Calculated properties

LDA on r2SCAN+rVV10 geometries gives a substrate-free HfO2 film with a thickness of 6 cation layers, cut parallel to the (011) plane of the polar Pca21 crystal (c as the polar axis, 1×2 slab, 1 O²⁻ removed from the negative side and placed on the positive side in each 74 Å² cell) (remark: not checked against measurements) a surface energy (mean of both faces) of 1.85 J/m2, an energy relative to the bulk monoclinic (P21/c) phase of 763.1 meV per cation, an energy of the crystal that it was cut from relative to the bulk monoclinic (P21/c) phase of 48.6 meV per cation, an energy change from the bare film (per pair of charges put on the faces, negative if favorable) of -2.235 eV and a vacuum level at the polarization's positive face minus that at its negative face of -0.60 eV. r2SCAN+rVV10 gives a vacuum-separated ZrO2 (111) slab containing 6 cation layers and constructed from the monoclinic structure (space group P21/c) (zero adsorbate coverage) (remark: not checked against measurements) a surface energy (mean of both faces) of 1.57 J/m2, an energy relative to the bulk monoclinic (P21/c) phase of 402.5 meV per cation and a magnitude of the difference between its faces' vacuum levels of 0.00 eV.